Relaxed structures from a DFT study of the step TiCl3* → TiCl2* + Cl* (earlier: TiCl4 dissociates at its bond to Cl) on bare Rh(111)

They can include metastable forms, forms that only their symmetry keeps from distorting, and reference structures, such as a clean host or a free molecule. Many lattices were held, and may come from another functional. Learned potentials proposed many of the starting structures, and made any amorphous part.

A slab (4 Cl, 64 Rh and 1 Ti atoms), relaxed in r2SCAN+rVV10 with the first 32 atoms held:
69
Lattice="10.7142 0 0 -5.3571 9.2788 0 0 0 20" pbc="T T F"
Rh 0 1.546 4.75
Rh 2.679 1.546 4.75
Rh 5.357 1.546 4.75
Rh 8.036 1.546 4.75
Rh -1.339 3.866 4.75
Rh 1.339 3.866 4.75
Rh 4.018 3.866 4.75
Rh 6.696 3.866 4.75
Rh -2.679 6.186 4.75
Rh 0 6.186 4.75
Rh 2.679 6.186 4.75
Rh 5.357 6.186 4.75
Rh -4.018 8.506 4.75
Rh -1.339 8.506 4.75
Rh 1.339 8.506 4.75
Rh 4.018 8.506 4.75
Rh 1.339 0.773 6.937
Rh 4.018 0.773 6.937
Rh 6.696 0.773 6.937
Rh 9.375 0.773 6.937
Rh 0 3.093 6.937
Rh 2.679 3.093 6.937
Rh 5.357 3.093 6.937
Rh 8.036 3.093 6.937
Rh -1.339 5.413 6.937
Rh 1.339 5.413 6.937
Rh 4.018 5.413 6.937
Rh 6.696 5.413 6.937
Rh -2.679 7.732 6.937
Rh 0 7.732 6.937
Rh 2.679 7.732 6.937
Rh 5.357 7.732 6.937
Rh 2.682 0.002 9.087
Rh 5.349 0.01 9.108
Rh 1.335 2.326 9.088
Rh 4.017 2.324 9.092
Rh 6.69 2.318 9.09
Rh 9.364 2.32 9.093
Rh 2.686 4.646 9.138
Rh 5.349 4.639 9.086
Rh 8.02 4.631 9.114
Rh 0.006 4.655 9.106
Rh -1.331 6.959 9.095
Rh 1.336 6.953 9.133
Rh 4.004 6.959 9.099
Rh 6.69 6.956 9.091
Rh 2.673 9.274 9.081
Rh 5.344 9.277 9.086
Rh -0.007 1.546 11.249
Rh 2.633 1.531 11.244
Rh -1.338 3.849 11.242
Rh 1.32 3.841 11.245
Rh -2.707 6.198 11.239
Rh 5.378 6.225 11.238
Rh -4.026 8.513 11.246
Rh -1.376 8.528 11.247
Rh 4.028 8.523 11.246
Rh 5.352 1.51 11.286
Rh 8.062 1.531 11.257
Rh 3.979 3.862 11.277
Rh 6.735 3.88 11.284
Rh 1.336 8.545 11.319
Rh -0.055 6.166 11.36
Rh 2.719 6.164 11.37
Cl 5.352 3.104 13.118
Ti 1.315 7.571 13.374
Cl -0.525 6.215 13.75
Cl 3.145 6.215 13.763
Cl 1.322 9.187 14.886

A slab (4 Cl, 64 Rh and 1 Ti atoms), relaxed in rev-vdW-DF2 with the first 32 atoms held:
69
Lattice="10.7142 0 0 -5.3571 9.2788 0 0 0 20" pbc="T T F"
Rh 0 1.546 4.75
Rh 2.679 1.546 4.75
Rh 5.357 1.546 4.75
Rh 8.036 1.546 4.75
Rh -1.339 3.866 4.75
Rh 1.339 3.866 4.75
Rh 4.018 3.866 4.75
Rh 6.696 3.866 4.75
Rh -2.679 6.186 4.75
Rh 0 6.186 4.75
Rh 2.679 6.186 4.75
Rh 5.357 6.186 4.75
Rh -4.018 8.506 4.75
Rh -1.339 8.506 4.75
Rh 1.339 8.506 4.75
Rh 4.018 8.506 4.75
Rh 1.339 0.773 6.937
Rh 4.018 0.773 6.937
Rh 6.696 0.773 6.937
Rh 9.375 0.773 6.937
Rh 0 3.093 6.937
Rh 2.679 3.093 6.937
Rh 5.357 3.093 6.937
Rh 8.036 3.093 6.937
Rh -1.339 5.413 6.937
Rh 1.339 5.413 6.937
Rh 4.018 5.413 6.937
Rh 6.696 5.413 6.937
Rh -2.679 7.732 6.937
Rh 0 7.732 6.937
Rh 2.679 7.732 6.937
Rh 5.357 7.732 6.937
Rh 2.68 0.001 9.099
Rh 5.349 0.009 9.116
Rh 10.703 0 9.099
Rh 1.334 2.326 9.098
Rh 4.016 2.323 9.104
Rh 6.689 2.319 9.101
Rh 9.364 2.321 9.103
Rh 2.684 4.645 9.145
Rh 5.349 4.64 9.098
Rh 8.02 4.633 9.122
Rh 0.004 4.653 9.115
Rh -1.332 6.959 9.108
Rh 1.335 6.954 9.145
Rh 4.004 6.959 9.112
Rh 6.689 6.959 9.101
Rh 2.674 9.276 9.093
Rh -0.006 1.546 11.268
Rh 2.637 1.532 11.265
Rh 5.351 1.511 11.298
Rh 8.059 1.533 11.273
Rh 1.32 3.843 11.263
Rh -1.34 3.85 11.258
Rh 3.983 3.862 11.292
Rh 6.732 3.879 11.299
Rh -2.705 6.199 11.255
Rh 5.376 6.219 11.256
Rh -4.027 8.513 11.265
Rh -1.372 8.525 11.266
Rh 1.335 8.544 11.327
Rh 4.025 8.522 11.264
Rh -0.05 6.168 11.378
Rh 2.714 6.167 11.385
Cl 5.353 3.1 13.144
Ti 1.306 7.548 13.406
Cl -0.524 6.182 13.778
Cl 3.15 6.211 13.789
Cl 1.292 9.169 14.918

A slab (4 Cl, 64 Rh and 1 Ti atoms), relaxed in PBEsol with the first 32 atoms held:
69
Lattice="10.7142 0 0 -5.3571 9.2788 0 0 0 20" pbc="T T F"
Rh 0 1.546 4.75
Rh 2.679 1.546 4.75
Rh 5.357 1.546 4.75
Rh 8.036 1.546 4.75
Rh -1.339 3.866 4.75
Rh 1.339 3.866 4.75
Rh 4.018 3.866 4.75
Rh 6.696 3.866 4.75
Rh -2.679 6.186 4.75
Rh 0 6.186 4.75
Rh 2.679 6.186 4.75
Rh 5.357 6.186 4.75
Rh -4.018 8.506 4.75
Rh -1.339 8.506 4.75
Rh 1.339 8.506 4.75
Rh 4.018 8.506 4.75
Rh 1.339 0.773 6.937
Rh 4.018 0.773 6.937
Rh 6.696 0.773 6.937
Rh 9.375 0.773 6.937
Rh 0 3.093 6.937
Rh 2.679 3.093 6.937
Rh 5.357 3.093 6.937
Rh 8.036 3.093 6.937
Rh -1.339 5.413 6.937
Rh 1.339 5.413 6.937
Rh 4.018 5.413 6.937
Rh 6.696 5.413 6.937
Rh -2.679 7.732 6.937
Rh 0 7.732 6.937
Rh 2.679 7.732 6.937
Rh 5.357 7.732 6.937
Rh 2.681 0.001 9.068
Rh 5.346 0.011 9.085
Rh 10.703 -0.001 9.068
Rh 1.335 2.327 9.069
Rh 4.017 2.325 9.074
Rh 6.69 2.32 9.073
Rh 9.365 2.321 9.073
Rh 2.685 4.648 9.112
Rh 5.35 4.639 9.071
Rh 8.021 4.633 9.091
Rh 0.005 4.656 9.087
Rh -1.331 6.959 9.08
Rh 1.334 6.953 9.111
Rh 4.001 6.959 9.084
Rh 6.689 6.957 9.071
Rh 2.677 9.276 9.063
Rh -0.004 1.546 11.207
Rh 2.635 1.531 11.204
Rh 5.351 1.511 11.246
Rh 8.065 1.53 11.213
Rh -1.338 3.844 11.2
Rh 1.321 3.839 11.203
Rh 3.982 3.862 11.238
Rh 6.734 3.88 11.244
Rh -2.71 6.198 11.198
Rh 5.378 6.224 11.199
Rh -4.026 8.514 11.203
Rh -1.375 8.528 11.209
Rh 4.027 8.526 11.208
Rh -0.056 6.167 11.315
Rh 2.718 6.167 11.325
Rh 1.336 8.551 11.262
Cl 5.36 3.095 13.028
Ti 1.3 7.519 13.312
Cl -0.542 6.183 13.659
Cl 3.134 6.189 13.682
Cl 1.285 9.05 14.897

A slab (4 Cl, 64 Rh and 1 Ti atoms), relaxed in r2SCAN+rVV10 with the first 32 atoms held:
69
Lattice="10.7142 0 0 -5.3571 9.2788 0 0 0 19" pbc="T T F"
Rh 0 1.546 4.75
Rh 2.679 1.546 4.75
Rh 5.357 1.546 4.75
Rh 8.036 1.546 4.75
Rh -1.339 3.866 4.75
Rh 1.339 3.866 4.75
Rh 4.018 3.866 4.75
Rh 6.696 3.866 4.75
Rh -2.679 6.186 4.75
Rh 0 6.186 4.75
Rh 2.679 6.186 4.75
Rh 5.357 6.186 4.75
Rh -4.018 8.506 4.75
Rh -1.339 8.506 4.75
Rh 1.339 8.506 4.75
Rh 4.018 8.506 4.75
Rh 1.339 0.773 6.937
Rh 4.018 0.773 6.937
Rh 6.696 0.773 6.937
Rh 9.375 0.773 6.937
Rh 0 3.093 6.937
Rh 2.679 3.093 6.937
Rh 5.357 3.093 6.937
Rh 8.036 3.093 6.937
Rh -1.339 5.413 6.937
Rh 1.339 5.413 6.937
Rh 4.018 5.413 6.937
Rh 6.696 5.413 6.937
Rh -2.679 7.732 6.937
Rh 0 7.732 6.937
Rh 2.679 7.732 6.937
Rh 5.357 7.732 6.937
Rh -0.004 0.017 9.116
Rh 2.685 0.001 9.113
Rh 5.349 0.008 9.126
Rh 8.044 0.006 9.067
Rh 1.335 2.323 9.087
Rh 4.013 2.322 9.094
Rh 6.692 2.317 9.085
Rh 9.37 2.323 9.096
Rh 0.006 4.633 9.071
Rh 5.35 4.639 9.086
Rh 8.041 4.625 9.141
Rh -1.336 6.972 9.089
Rh 1.335 6.96 9.099
Rh 4.001 6.956 9.104
Rh 6.694 6.957 9.088
Rh 2.671 4.638 9.165
Rh 2.66 1.527 11.243
Rh 8.028 1.517 11.25
Rh -2.708 6.196 11.244
Rh 5.361 6.225 11.24
Rh -4.036 8.495 11.246
Rh 4.011 8.513 11.238
Rh -0.011 1.501 11.287
Rh 5.351 1.532 11.275
Rh -1.379 3.896 11.301
Rh 1.344 3.874 11.276
Rh 3.984 3.879 11.283
Rh 6.718 3.891 11.285
Rh -0.065 6.166 11.296
Rh 1.357 8.572 11.299
Rh 2.711 6.181 11.369
Rh -1.386 8.522 11.36
Cl -0.026 3.061 13.137
Cl 5.341 3.114 13.134
Ti 0.697 7.332 13.11
Cl 2.59 6.225 13.877
Cl -1.193 8.428 13.89

A slab (4 Cl, 64 Rh and 1 Ti atoms), relaxed in rev-vdW-DF2 with the first 32 atoms held:
69
Lattice="10.7142 0 0 -5.3571 9.2788 0 0 0 19" pbc="T T F"
Rh 0 1.546 4.75
Rh 2.679 1.546 4.75
Rh 5.357 1.546 4.75
Rh 8.036 1.546 4.75
Rh -1.339 3.866 4.75
Rh 1.339 3.866 4.75
Rh 4.018 3.866 4.75
Rh 6.696 3.866 4.75
Rh -2.679 6.186 4.75
Rh 0 6.186 4.75
Rh 2.679 6.186 4.75
Rh 5.357 6.186 4.75
Rh -4.018 8.506 4.75
Rh -1.339 8.506 4.75
Rh 1.339 8.506 4.75
Rh 4.018 8.506 4.75
Rh 1.339 0.773 6.937
Rh 4.018 0.773 6.937
Rh 6.696 0.773 6.937
Rh 9.375 0.773 6.937
Rh 0 3.093 6.937
Rh 2.679 3.093 6.937
Rh 5.357 3.093 6.937
Rh 8.036 3.093 6.937
Rh -1.339 5.413 6.937
Rh 1.339 5.413 6.937
Rh 4.018 5.413 6.937
Rh 6.696 5.413 6.937
Rh -2.679 7.732 6.937
Rh 0 7.732 6.937
Rh 2.679 7.732 6.937
Rh 5.357 7.732 6.937
Rh -0.003 0.016 9.124
Rh 2.683 0.001 9.123
Rh 5.349 0.007 9.138
Rh 8.042 0.005 9.079
Rh 1.334 2.323 9.1
Rh 4.012 2.323 9.104
Rh 6.69 2.319 9.099
Rh 9.37 2.324 9.106
Rh 0.003 4.634 9.084
Rh 5.35 4.64 9.1
Rh 8.039 4.627 9.145
Rh -1.338 6.972 9.102
Rh 1.336 6.961 9.111
Rh 4.001 6.957 9.112
Rh 6.692 6.959 9.099
Rh 2.671 4.64 9.169
Rh -0.01 1.502 11.304
Rh 2.661 1.53 11.26
Rh 5.351 1.534 11.29
Rh 8.03 1.522 11.266
Rh -1.378 3.895 11.313
Rh 1.343 3.874 11.288
Rh 3.985 3.881 11.297
Rh 6.716 3.893 11.3
Rh -2.707 6.199 11.262
Rh -0.064 6.167 11.313
Rh 5.36 6.224 11.257
Rh -4.036 8.497 11.266
Rh 4.011 8.512 11.254
Rh 1.357 8.571 11.318
Rh 2.707 6.184 11.381
Rh -1.382 8.522 11.376
Ti 0.696 7.332 13.147
Cl -0.027 3.066 13.159
Cl 5.339 3.114 13.156
Cl 2.591 6.215 13.895
Cl -1.196 8.437 13.913

A slab (4 Cl, 64 Rh and 1 Ti atoms), relaxed in PBEsol with the first 32 atoms held:
69
Lattice="10.7142 0 0 -5.3571 9.2788 0 0 0 19" pbc="T T F"
Rh 0 1.546 4.75
Rh 2.679 1.546 4.75
Rh 5.357 1.546 4.75
Rh 8.036 1.546 4.75
Rh -1.339 3.866 4.75
Rh 1.339 3.866 4.75
Rh 4.018 3.866 4.75
Rh 6.696 3.866 4.75
Rh -2.679 6.186 4.75
Rh 0 6.186 4.75
Rh 2.679 6.186 4.75
Rh 5.357 6.186 4.75
Rh -4.018 8.506 4.75
Rh -1.339 8.506 4.75
Rh 1.339 8.506 4.75
Rh 4.018 8.506 4.75
Rh 1.339 0.773 6.937
Rh 4.018 0.773 6.937
Rh 6.696 0.773 6.937
Rh 9.375 0.773 6.937
Rh 0 3.093 6.937
Rh 2.679 3.093 6.937
Rh 5.357 3.093 6.937
Rh 8.036 3.093 6.937
Rh -1.339 5.413 6.937
Rh 1.339 5.413 6.937
Rh 4.018 5.413 6.937
Rh 6.696 5.413 6.937
Rh -2.679 7.732 6.937
Rh 0 7.732 6.937
Rh 2.679 7.732 6.937
Rh 5.357 7.732 6.937
Rh 8.048 0.006 9.048
Rh -0.003 0.016 9.094
Rh 2.686 0 9.095
Rh 5.347 0.007 9.105
Rh 1.336 2.323 9.071
Rh 4.014 2.322 9.076
Rh 6.691 2.318 9.07
Rh 9.372 2.323 9.076
Rh 0.006 4.629 9.053
Rh 2.673 4.641 9.138
Rh 5.351 4.639 9.069
Rh 8.039 4.625 9.11
Rh -1.338 6.974 9.072
Rh 1.338 6.959 9.08
Rh 4 6.955 9.087
Rh 6.694 6.958 9.068
Rh -0.011 1.501 11.247
Rh 2.661 1.527 11.205
Rh 5.351 1.533 11.238
Rh 8.031 1.516 11.209
Rh 1.344 3.872 11.236
Rh 3.987 3.881 11.243
Rh 6.716 3.895 11.243
Rh -2.71 6.195 11.202
Rh -0.07 6.163 11.247
Rh 5.361 6.226 11.201
Rh -4.036 8.496 11.206
Rh 4.013 8.513 11.197
Rh 1.357 8.577 11.249
Rh -1.378 3.893 11.254
Rh 2.708 6.185 11.327
Rh -1.386 8.52 11.322
Cl -0.024 3.065 13.04
Cl 5.347 3.113 13.04
Ti 0.698 7.331 13.051
Cl 2.588 6.223 13.788
Cl -1.197 8.422 13.799
